Simulation summary

r2SCAN ΔSCF predicts that a Ga atom (with a share of the trapped electrons; neighbours O at 1.87, 1.89 and 1.96 Å; nearest metal In at 2.71 Å; 1.67 Å from the defect) at an O vacancy (charge 0; the missing O was bonded to 1 In and 2 Ga; nearest metals Ga at 1.7 Å, In at 2.0 Å, Ga at 2.1 Å, Ga at 3.0 Å and Zn at 3.3 Å) in amorphous InGaZnO4 quenched at 270 K/ps (remark: not checked against measurements; a learned potential made the glass) has a core-level Ga 2p binding-energy shift (relative to its element's mean in the defect-free film) of -0.78 eV.